[PBEsol] Nb6Mo5Co [Immm], (001) surface, 20.2 Å film: surface energy = 2.96 J/m2
[r²SCAN] BaPb4Se5 [Immm], (010) surface, 6.2 Å film: surface energy = 0.19 J/m2
[optPBE-vdW] BaYb2NiO5 [Immm], (100) surface, 5.5 Å film (remark: doubtful: it includes the strain energy of another functional's geometry): surface energy = 1.46 J/m2
[r²SCAN] Ta3WRu2 [P4/mmm], (101) surface, 12.0 Å film: surface energy = 3.26 J/m2
[r²SCAN] PdAgF4 [C2/m], (100) surface, 3.6 Å film (remark: doubtful: it includes the strain energy of another functional's geometry): surface energy = 0.20 J/m2
[PBEsol] Sr4Ag [Fdd2], (110) surface, 10.4 Å film: surface energy = 0.42 J/m2
[PBEsol+D3(BJ)] Cu2InAlTe4 [I-4], (100) surface, 12.2 Å film (remark: doubtful: it includes the strain energy of another functional's geometry): surface energy = 0.88 J/m2
[HSE06] MnCo2Ga3 [P4/mmm], (110) surface, 5.9 Å film (remark: doubtful: it includes the strain energy of another functional's geometry): surface energy = 0.82 J/m2